crystal & symmetry & system & method & remark & result \\
\hline
trigonal strontium ruthenium oxide (SrRu$_{2}$O$_{6}$) & P-31m & (10-11) surface, 13.5 Å thin film & LDA & - & work function φ 5.0 eV \\
double perovskite Sr$_{2}$CoNbO$_{6}$ & Fm-3m & Sn dopant on a Co site (Sn$_\text{Co}$), 1/4 substitution & PBEsol+DMFT & - & largest persistent d-electron local moment in the paramagnet 3.713 μ_B; maximum short-time (τ = 0) d-shell moment 3.750 μ_B \\
Ca5MgS6 & C2/m & (010) surface, 11.8 Å film & GW (G₀W₀@r2SCAN) & - & computed E$_{g}$ (direct) 4.234 eV \\
tetragonal calcium rhodium silicide (CaRhSi) & P4/nmm & (101) surface, 14.0 Å thin film & HISS & - & density of states within about 0.2 eV of the Fermi energy 0.401 states/eV per atom \\
monoclinic Hf$_{5}$SSe$_{9}$ & Cm & free-standing 2D crystal, 2-layer slab & rev-vdW-DF2 & doubtful & electron effective mass 0.35 m_e \\
BaRhBiO6 & P312 & neutral O vacancy, 27-atom cell & r2SCAN+rVV10 & doubtful & computed width of the largest electronic gap close to E$_{F}$ 0.336 eV \\
tetragonal Sc$_{4}$SiTe$_{3}$ & I4/mmm & Sb dopant on a Si site (Sb$_\text{Si}$), 1/4 substitution & LDA & doubtful: it includes the strain energy of another functional's geometry & energy of substitution -0.9 eV \\
hexagonal Ta$_{3}$V$_{2}$CN$_{4}$ & P-6m2 & - & PBEsol+DMFT & - & largest persistent d-electron local moment in the paramagnet 0.201 μ_B; maximum short-time (τ = 0) d-shell moment 1.731 μ_B \\